Computed values

| Compound | Space group | Functional | Result | measured |
|---|---|---|---|---|
| In₃P₂As | I4̄m2, #119 | PET-OMat-S (machine-learned potential) | elastic stiffness c44 38.64 GPa; Poisson's ratio νH in the Hill approximation 0.272; Vickers hardness HV from an empirical formula 4.390 GPa; longitudinal sound velocity vl (polycrystalline) 4.374 km s⁻¹; S-wave velocity of the polycrystalline material 2.449 km s⁻¹; Debye temperature from elastic wave velocities 268.9 K | - |
| fluorite-type LuH₂ | Fm3̄m, #225 | GGA-PBEsol | elastic stiffness c44 80.36 GPa; Poisson's ratio νH in the Hill approximation 0.237; longitudinal sound velocity vl (polycrystalline) 4.351 km s⁻¹; S-wave velocity of the polycrystalline material 2.553 km s⁻¹; Debye temperature from elastic wave velocities 388.6 K | Debye temperature 361 K |
| MoRu₂Al intermetallic | Fm3̄m, #225 | GGA-PBEsol | elastic stiffness c44 119.3 GPa; Poisson's ratio νH in the Hill approximation 0.339; longitudinal sound velocity vl (polycrystalline) 6.370 km s⁻¹; S-wave velocity of the polycrystalline material 3.147 km s⁻¹; Debye temperature from elastic wave velocities 437.6 K | - |
| B2 CaPd | - | GGA-PBEsol | elastic stiffness c44 30.08 GPa; ħω_p (directional average) 4.759 eV; product of resistivity and electron mean free path, averaged over directions 16.24 10⁻¹⁶ Ω m²; Poisson's ratio νH in the Hill approximation 0.350; longitudinal sound velocity vl (polycrystalline) 3.940 km s⁻¹; S-wave velocity of the polycrystalline material 1.892 km s⁻¹ | - |
| TaWTiRu | F-43m | GGA-PBEsol | elastic stiffness c44 73.46 GPa; ħω_p (directional average) 5.410 eV; product of resistivity and electron mean free path, averaged over directions 11.62 10⁻¹⁶ Ω m²; Poisson's ratio νH in the Hill approximation 0.346; longitudinal sound velocity vl (polycrystalline) 5.082 km s⁻¹; S-wave velocity of the polycrystalline material 2.463 km s⁻¹ | - |
| MgTiS₃ (magnesium titanium sulfide) | R3̄, #148 | PET-OMAD-S (machine-learned potential) | elastic stiffness c44 32.01 GPa; Poisson's ratio νH in the Hill approximation 0.321; longitudinal sound velocity vl (polycrystalline) 6.291 km s⁻¹; S-wave velocity of the polycrystalline material 3.230 km s⁻¹; Debye temperature from elastic wave velocities 405.9 K | - |
| SrCP₂ | R3̄m, #166 | GGA-PBEsol | elastic stiffness c44 -1.81 GPa | - |
| LuHgSn intermetallic | F4̄3m, #216 | GGA-PBEsol | elastic stiffness c44 1.50 GPa; Poisson's ratio νH in the Hill approximation 0.483; longitudinal sound velocity vl (polycrystalline) 2.522 km s⁻¹; S-wave velocity of the polycrystalline material 0.451 km s⁻¹; Debye temperature from elastic wave velocities 51.84 K | - |